1. Ca₃SeO₆ (R3̄): PBEsol CBM effective mass 0.68 m₀
2. IrKRb₂Br₆ (Fm3̄m): AM05 CBM effective mass 0.60 m₀
3. Hf₄Se₄TeS₃ (P3m1): r2SCAN+D3(BJ) CBM effective mass 0.42 m₀
4. MgTa2O6 (C2/m): AM05 (remark: doubtful) CBM effective mass 1.52 m₀
5. CuK₄RbSb₂ (R3̄m): PBEsol CBM effective mass 0.19 m₀
6. Cd2ZnSeTeS (Cc): PBEsol CBM effective mass 0.09 m₀
7. MgSiAs₂ (Pna2₁): optB88-vdW CBM effective mass 0.11 m₀
8. Al₂GaP₂N (Imm2): HSE06 CBM effective mass 0.26 m₀
9. AlGaBN₃ (Imm2): HSEsol CBM effective mass 0.40 m₀
10. AlGaIn₂P₃Sb (Cm): HISS CBM effective mass 0.18 m₀
11. Sn₃AsO₄F₃ (R3): LDA CBM effective mass 0.77 m₀
12. BiSbSTe2 (Cm): r2SCAN+D3(BJ) CBM effective mass 0.17 m₀
13. TlZnCsH₄ (I4mm): r²SCAN CBM effective mass 0.62 m₀
14. MgCaSe₂ (P4/mmm): WC (remark: doubtful) CBM effective mass 0.28 m₀
15. RbCs₃As₄H₄ (P1): r2SCAN+D4 CBM effective mass 0.46 m₀
16. Pb₂SrBaBr₈ (P1̄): rVV10 (remark: doubtful) CBM effective mass 0.55 m₀